Simulation summary

compound & space group & theory & directionally averaged hole effective mass (harmonic mean) [mₑ] \\
\hline
LiLuPdGe & F-43m & TASK & 0.160 \\